Calculated properties

Crystal, Symmetry, Functional, Result
orthorhombic SrTeSe3, "Pnma, No. 62", r²SCAN+rVV10 shifted to the HSE06 gap, n_a(589 nm) 4.71; index of refraction along b at a wavelength of 589 nm 3.99; real part of the refractive index for E ∥ c at 589 nm 4.61
monoclinic RbCeScCl6, "C2/c, No. 15", r²SCAN+U shifted to the HSE06 gap, index of refraction along b at a wavelength of 589 nm 1.43; principal index of refraction at λ = 589 nm with vibration direction 21° from c 1.65; RI at 589 nm (vibration direction 22° from a) 1.68
orthorhombic Na2ReN3, "Cmc2_1, No. 36", r²SCAN shifted to the HSE06 gap, n_a(589 nm) 2.42; index of refraction along b at a wavelength of 589 nm 2.36; real part of the refractive index for E ∥ c at 589 nm 2.29
tetragonal Hf2Pd2InBi, "I-42d, No. 122", r²SCAN shifted to the HSE06 gap, ordinary refractive index at 589 nm 4.81; real part of the refractive index for E ∥ c at 589 nm 5.20
monoclinic Fe3Se4S2, "Pm, No. 6", r²SCAN shifted to the HSE06 gap, index of refraction along b at a wavelength of 589 nm 4.62; principal index of refraction at λ = 589 nm with vibration direction 39° from c 5.12; RI at 589 nm (vibration direction 30° from a) 5.88
BaAgAs, P-6m2, r²SCAN+rVV10 shifted to the HSE06 gap, ordinary refractive index at 589 nm 4.46; real part of the refractive index for E ∥ c at 589 nm 3.64
rhombohedral KTl2Sc3F12, "R-3m, No. 166", r²SCAN shifted to the HSE06 gap with spin–orbit coupling, ordinary refractive index at 589 nm 1.56; real part of the refractive index for E ∥ c at 589 nm 1.62
orthorhombic Tl2HgCl4, "Pbam, No. 55", r²SCAN+rVV10 shifted to the HSE06 gap, n_a(589 nm) 2.15; index of refraction along b at a wavelength of 589 nm 2.14; real part of the refractive index for E ∥ c at 589 nm 2.10
BiCrNbO6, Cmm2, r²SCAN+U shifted to the HSE06 gap, n_a(589 nm) 2.62; index of refraction along b at a wavelength of 589 nm 2.42; real part of the refractive index for E ∥ c at 589 nm 2.59
orthorhombic SrAg2SnSe4, "I222, No. 23", r²SCAN+rVV10 shifted to the HSE06 gap, n_a(589 nm) 3.24; index of refraction along b at a wavelength of 589 nm 3.30; real part of the refractive index for E ∥ c at 589 nm 2.83
rhombohedral HgGe2S2, "R-3m, No. 166", r²SCAN+rVV10 shifted to the HSE06 gap, ordinary refractive index at 589 nm 4.57; real part of the refractive index for E ∥ c at 589 nm 4.01
SmTmS3, Pnma, r²SCAN shifted to the HSE06 gap, n_a(589 nm) 2.83; index of refraction along b at a wavelength of 589 nm 2.85; real part of the refractive index for E ∥ c at 589 nm 2.86
Y2O2(CO3), Cmcm, r²SCAN shifted to the HSE06 gap, n_a(589 nm) 1.79; index of refraction along b at a wavelength of 589 nm 1.89; real part of the refractive index for E ∥ c at 589 nm 1.88
rhombohedral ordered Cs0.5Na0.5AlBr4, "R-3, No. 148", r²SCAN+rVV10 shifted to the HSE06 gap, ordinary refractive index at 589 nm 1.78; real part of the refractive index for E ∥ c at 589 nm 1.77
tetragonal Cs2PtO2, "I4/mmm, No. 139", r²SCAN+rVV10 shifted to the HSE06 gap, ordinary refractive index at 589 nm 1.86; real part of the refractive index for E ∥ c at 589 nm 2.29
tetragonal RbTl4F5, "I4/m, No. 87", r²SCAN shifted to the HSE06 gap, ordinary refractive index at 589 nm 2.00; real part of the refractive index for E ∥ c at 589 nm 2.01
C16H15N3OS, P-1, r²SCAN+rVV10 shifted to the HSE06 gap, refractive index n at 30° from [010] (λ = 589 nm) 1.74; principal index of refraction at λ = 589 nm with vibration direction 42° from c 1.84; principal index of refraction at λ = 589 nm with vibration direction 49° from c 1.95
monoclinic Na2ThPuN4, "P2/m, No. 10", r²SCAN shifted to the HSE06 gap, index of refraction along b at a wavelength of 589 nm 0.98; refractive index at 589 nm nearly normal to the bc plane 2.49; principal index of refraction at λ = 589 nm with vibration direction 3° from c 3.63
monoclinic SrAgF5, "C2/c, No. 15", r²SCAN shifted to the HSE06 gap, refractive index n at 589 nm for polarisation normal to (100) 1.82; index of refraction along b at a wavelength of 589 nm 2.17; real part of the refractive index for E ∥ c at 589 nm 4.62
CsRbPb2Bi2, Imm2, r²SCAN+rVV10 shifted to the HSE06 gap, n_a(589 nm) 4.88; index of refraction along b at a wavelength of 589 nm 2.58; real part of the refractive index for E ∥ c at 589 nm 3.69
triclinic C12H19CuN5O2S, "P-1, No. 2", r²SCAN+rVV10 shifted to the HSE06 gap, RI at 589 nm (vibration direction 20° from a) 1.66; refractive index n at 23° from [010] (λ = 589 nm) 1.90; principal index of refraction at λ = 589 nm with vibration direction 31° from c 1.97
orthorhombic Lu3O2F5, "Pnma, No. 62", r²SCAN shifted to the HSE06 gap, n_a(589 nm) 1.75; index of refraction along b at a wavelength of 589 nm 1.73; real part of the refractive index for E ∥ c at 589 nm 1.73
monoclinic Li2PbRh2O6, "C2/m, No. 12", r²SCAN shifted to the HSE06 gap, RI at 589 nm (close to the ab-plane normal) 2.18; index of refraction along b at a wavelength of 589 nm 3.12; RI at 589 nm (vibration direction 3° from a) 3.14
monoclinic Cs3AcNp2Te6, "C2/m, No. 12", r²SCAN+rVV10 shifted to the HSE06 gap, RI at 589 nm (close to the ab-plane normal) 2.46; RI at 589 nm (vibration direction 8° from a) 2.76; index of refraction along b at a wavelength of 589 nm 3.10